Simulation summary

According to HSE06, an N DB (backed by 2 Si) near the Si(110)/nitrided SiO2 interface (0.2 Å from interface 2 on the Si side) (remark: one site in one model; one charge is only metastable; the defect moves or rebonds away from this site; this method failed its lab check) has a 0/-1 trap level above the silicon valence band edge of 1.39 eV. According to r2SCAN, an O vacancy near the interface in HfO2/SiO2/Si(001) (in a-HfO2, 2.7 Å from interface 2, the first SiO2–HfO2 interface, 3-fold Hf-coordinated site) (remark: one site in one model; a lower structure may be missing; the same calculation in HSE06 missed its lab check) has a +2/+1 trap level above the silicon valence band edge of 0.37 eV.